First-principles data

HSE06 on r²SCAN geometries gives an O atom (bonded to 2 In and 1 Ga; 3.98 Å from the defect) at an O vacancy (charge 0; the missing O was bonded to 1 In, 1 Ga and 2 Zn; nearest metals In at 1.7 Å, Ga at 1.7 Å, Zn at 2.4 Å, Zn at 2.8 Å and In at 3.6 Å) in amorphous InGaZnO4 (remark: such values missed their lab check; a learned potential made the glass) an oxygen-17 quadrupolar coupling C_Q of 4.78 MHz.